ordered Ga0.6Al0.4P(010) slab [Imm2], thickness t = 9.6 Å | DFT-HSE06 | theoretical minimum vertical band gap 2.206 eV
Cd2PbSTe2(11-20) slab [P3m1], thickness t = 9.3 Å | sX-LDA | theoretical minimum vertical band gap 2.076 eV
Zn2BeMgO4 [I-42m] | DFT-HSE06 | theoretical minimum vertical band gap 3.958 eV
Al2GaPSb2(100) slab [Imm2], thickness t = 4.2 Å | DFT (LDA) | theoretical minimum vertical band gap 1.633 eV